First-principles data

crystal  symmetry  method  magnetic moment [μB/atom]
CrFeCuAgO4  Pmm2  r²SCAN+U  0.00